Simulation summary

crystal; symmetry; system; functional; result
ScVB4; Immm; in the ScTaB4 lattice; r²SCAN; "average distance from each atom to its closest neighbor 1.996 angstrom; mean bond length between the V site and its 12 nearest neighbours 2.460 angstrom"
NiCuAl2; P4/mmm; in the NiPtAl2 lattice; r²SCAN; "average distance from each atom to its closest neighbor 2.586 angstrom; mean bond length between the Cu site and its 14 nearest neighbours 2.755 angstrom"
MgZnO2; P-4m2; (001) in-plane biaxial strain of +2%, no out-of-plane cell relaxation; r²SCAN; "average distance from each atom to its closest neighbor 1.995 angstrom; smallest first-neighbour distance of oxygen 1.989 angstrom; distance from O to its farthest first-shell neighbor 2.007 angstrom"
Li3Tl2Br5; C2/m; (001) in-plane biaxial strain of +1%, no out-of-plane cell relaxation; r²SCAN; "average distance from each atom to its closest neighbor 2.715 angstrom; smallest first-neighbour distance of bromine 2.520 angstrom; distance from Br to its farthest first-shell neighbor 2.876 angstrom"
PtV2S4Se2; C2/m; in the PtNb2S4Se2 lattice; r2SCAN+D3(BJ); "average distance from each atom to its closest neighbor 2.391 angstrom; mean bond length between the V site and its 7 nearest neighbours 2.463 angstrom"
Nb5Hf; C2/m; in the Nb5V lattice; r²SCAN; "average distance from each atom to its closest neighbor 2.780 angstrom; mean bond length between the Hf site and its 8 nearest neighbours 2.876 angstrom"
In2AlGaSe4; C2; in the In2AlGaS4 lattice; PBEsol; "average distance from each atom to its closest neighbor 2.546 angstrom; mean bond length between the Se site and its 2 nearest neighbours 2.406 angstrom"
Au2SiSb; R3m; in the Au2GaSb lattice; PBEsol; "average distance from each atom to its closest neighbor 2.688 angstrom; mean bond length between the Si site and its 6 nearest neighbours 2.633 angstrom"
beryllium telluride; F-43m; (111) in-plane biaxial strain of +1.5%, no out-of-plane cell relaxation; r²SCAN; "average distance from each atom to its closest neighbor 2.462 angstrom; smallest first-neighbour distance of tellurium 2.462 angstrom; distance from Te to its farthest first-shell neighbor 2.482 angstrom"
MgCd2S3; Immm; shear strain of +3% between the [010] and [001] directions; r²SCAN; "average distance from each atom to its closest neighbor 2.660 angstrom; smallest first-neighbour distance of magnesium 2.632 angstrom; distance from Mg to its farthest first-shell neighbor 2.692 angstrom"
Sn2GeSi; Pmm2; +1.5% biaxial strain in the (001) plane, other dimensions held; r²SCAN; "average distance from each atom to its closest neighbor 2.587 angstrom; smallest first-neighbour distance of tin 2.635 angstrom; distance from Sn to its farthest first-shell neighbor 2.797 angstrom"
AgLi2LaP2; P-3m1; on the lattice of NaLi2LaP2; HSE06; "average distance from each atom to its closest neighbor 2.690 angstrom; mean bond length between the Ag site and its 12 nearest neighbours 2.859 angstrom"
MgCdS2; P3m1; uniaxially strained by -3% along [1-100], zero transverse strain; r²SCAN; "average distance from each atom to its closest neighbor 2.450 angstrom; smallest first-neighbour distance of magnesium 2.427 angstrom; distance from Mg to its farthest first-shell neighbor 2.443 angstrom"
MgPt2In; I4/mmm; +3% biaxial strain in the (001) plane, other dimensions held; r²SCAN; "average distance from each atom to its closest neighbor 2.862 angstrom; smallest first-neighbour distance of magnesium 2.862 angstrom; distance from Mg to its farthest first-shell neighbor 3.046 angstrom"
MoNbCN; P21/m; on the lattice of TiNbCN; r²SCAN; "average distance from each atom to its closest neighbor 2.132 angstrom; mean bond length between the Mo site and its 6 nearest neighbours 2.188 angstrom"
delafossite CuAlO2; R-3m; -3% biaxial strain in the (11-20) plane, other dimensions held; r²SCAN; "average distance from each atom to its closest neighbor 1.819 angstrom; smallest first-neighbour distance of copper 1.809 angstrom; distance from Cu to its farthest first-shell neighbor 1.809 angstrom"